Calculated properties

When ZrPtAg2 (space group Cmcm) is calculated with DFT (LDA) (remark: doubtful: it includes the strain energy of another functional's geometry), the formation energy from the elements is -0.41 eV per atom.